| Formula | Case | Method | Remark | Classical thermal barrier for electron capture from the 1D configuration-coordinate model, starting charge state -1 [eV] | ΔE<sub>b</sub> for e⁻ capture (Marcus), initial charge state -1 [eV] |
|---|---|---|---|---|---|
| baddeleyite-type hafnium oxide | La replacing Hf neighboring a H interstitial, net magnetization 1 μB (q = -1), 0 μB (q = -2), metastable geometry for q = -1 | HSE06 | one charge is never the lowest (negative U); such barriers missed their lab check, and real ones can be far lower | 0.23 | 0.27 |